formula & symmetry & case & theory & remark & result \\
\hline
monoclinic CuTe$_2$Br & P2$_1$/c & holes & HSE06+SOC & - & Seebeck coefficient at 600 K (doping 1e+18 per cm³) 704 μV/K; Seebeck coefficient at 600 K (doping 1e+19 per cm³) 506 μV/K; Seebeck coefficient at 600 K (doping 1e+20 per cm³) 310 μV/K; Seebeck coefficient at 600 K (doping 1e+21 per cm³) 130 μV/K \\
V2P5O16 & P2/c & - & r2SCAN+U & has imaginary modes & most imaginary phonon frequency -130 cm-1 \\